{"formula": "Zr6Ni2Sn", "sg": "Immm, no. 71", "xc": "r²SCAN", "density [g/cm³]": 7.12, "energy above competing phases [meV/atom]": 106, "cohesive energy [eV/atom]": 5.48, "states at Fermi level [per eV per atom]": 1.21}
{"formula": "BaCuO", "sg": "I4/mmm", "xc": "GGA-PBE", "energy of formation [eV per atom]": -1.17}
{"formula": "Li3FeNbO5", "sg": "Cm, no. 8", "case": "gap: HSE06, wavelength: 589, thickness: 500", "xc": "r²SCAN+U with independent particles and HSE06's gap, where absorption reaches 1 per μm", "remark": "by direct transitions alone, 1.01 eV above the indirect gap", "photon energy at which absorption reaches 1 per μm [eV]": 3.19}
{"formula": "EuIr2As2", "sg": "I4/mmm", "xc": "r²SCAN", "largest atomic moment [μB]": 6.90, "magnetisation [T]": 0.00, "size of the spin polarisation at Fermi level [%]": 0.0, "lead of parallel spins over the best other order [meV per magnetic atom]": -29}